| compound | space group | system | functional | remark | result | measured |
|---|---|---|---|---|---|---|
| cubic RhCu7 | Fm-3m | - | HSE06 hybrid DFT | - | calculated energy band gap 0.00 eV | - |
| monoclinic Ba2Sb2Se5 | P2_1/c | - | DFT (PBEsol) | - | bulk modulus B 22 GPa | - |
| triclinic Al6N2P2SbAs | P1 | - | optB88-vdW | doubtful: it includes the strain energy of another functional's geometry | E_form -0.70 eV/atom | - |
| trigonal AlWCN | P3m1 | - | DFT (PBEsol) | - | θ_D from the mean sound velocity 421.1 K | - |
| SrCaTi2N4 | P4mm | - | DFT (PBEsol) | - | E_form -1.50 eV/atom | - |
| Na3TeF | Pm-3m | +2.4% uniaxial strain along [111] | DFT (PBEsol) | - | static relative permittivity 11.1 | - |
| NiPtCl6 | R-3 | - | r2SCAN meta-GGA | - | largest atomic spin magnetic moment 1.555 μ_B | - |
| orthorhombic LaYO3 | - | under biaxial strain of +1.2% in the (001) plane | DFT (PBEsol) | - | static relative permittivity 38.2 | LaYO3 (Pnma): static permittivity 29 (film, La2O3 and Y2O3 combined 1:1) |